Simulation summary

TM predicts that TaPt4Ni4 [I4/mmm] has a net spin moment of 0.19 Bohr magnetons per atom.
PBEsol gives MnSn$_2$TaO$_8$ [Cmm2] a net spin moment of 0.33 Bohr magnetons per atom.
N12 gives CaMn2P2 [P-3m1] a net spin moment of 0.55 Bohr magnetons per atom.
SOGGA gives Ta$_3$Ir$_4$Co [P4/mmm] a net spin moment of 0.29 Bohr magnetons per atom.
HSE06 predicts that NiVO$_4$ [P2/c] (using the FeVO$_4$ cell parameters) has a net spin moment of 0.17 Bohr magnetons per atom.
PBEsol predicts that Ni$_9$InSn$_2$ [P4/mmm] has a net spin moment of 0.03 Bohr magnetons per atom.
r2SCAN predicts that TiFe$_4$In [F$\bar{4}$3m] (biaxially strained by +0.8% in the (111) plane) (remark: doubtful) has a net spin moment of 1.30 Bohr magnetons per atom.
PBEsol gives Mn$_2$Fe$_3$Ni$_2$ [I4mm] (biaxially strained by -3% in the (110) plane, cell otherwise fixed) (remark: doubtful: the cells may be in different spin or electronic states, so their differences needn't come from the stated change) a net spin moment of 0.37 Bohr magnetons per atom.